Q: What does rev-vdW-DF2 give for the reaction TiCpCl2* → TiCpCl* + Cl* on Si-terminated C49-TiSi2(021) (axes a < c < b) (remark: this method puts whole depositions too far uphill; the surface itself rearranges)?
A: The surface reaction energy ΔE, each adsorbate in its own cell is -0.10 eV.

Task: estimate the PBEsol (partly with r2SCAN force constants) + T-matrix and Boltzmann transport result for Na incorporated on the Ga sublattice in monoclinic Ga2O3 (octahedrally coordinated Ga site, q = -2, defect density 1e20 cm⁻³, without phonon-carrier scattering, orientation-averaged) (remark: the same calculation in r2SCAN missed its lab check on dopants that give free carriers; the defect's scattering is probably a little low; probably a little high, from the phonon mesh).
Answer: drop in κ_lat at T = 300 K 12 % and defect-induced thermal resistivity at 300 K 7.9 m K/kW